When AgNiF₃ in C2/m, No. 12 is calculated with r²SCAN+U, the V/N is 13 Å3/atom.